Simulation summary

Cd2SSe (space group P3m1), +3% biaxial strain in the (11-20) plane | GLLB-SC | calculated band gap E_g 1.38 eV
Cu2SnF6 (space group P-31m) | DFT (PBE) | calculated band gap E_g 0.00 eV